Computed values

Formula	Symmetry	Case	Functional	Surface energy γ [J/m^2]
(11-20)-oriented BaTaRhO<sub>6</sub> surface	P312	5.3 Å film	DFT (r2SCAN)	0.7